Calculated properties

SiH2Cl2 adsorbed on θ-TaN(0001), with a full layer of NH in the places of the next N, coverage 1.12 per nm², intact | r2SCAN+rVV10 (remark: an idealized termination) | total Bader charge summed over the adsorbate atoms, net of nuclear charge -0.01 e | adsorbate-induced work-function shift, Δφ -0.05 eV
hydroxylated (-111) face of monoclinic-phase HfO2 bearing 2.3 terminal and 2.3 bridging OH groups per square nanometer, O atom (in C7H12HfNO; bonded to H and Hf, and to Hf of the surface) of the adsorbed product of the step O-Hf(C5H5)(NMe2)2* + H2O → O-Hf(C5H5)(NMe2)(OH)* + HNMe2 (earlier: HfCp(NMe2)3 binds at O-H and loses NMe2 as HNMe2), coverage 0.76 × 10¹⁴ cm⁻² | r2SCAN ΔSCF on r2SCAN+rVV10 geometries (remark: not checked against measurements; the product may have lower forms) | ΔBE(O 1s) vs. gas-phase H2O (reference O bonded to 2 H) -2.59 eV | initial-state O 1s chemical shift referenced to O bonded to 2 H atoms in the free H2O molecule 0.70 eV | core-hole screening part of the O 1s CLS relative to O coordinated to 2 H in an isolated H2O molecule -3.29 eV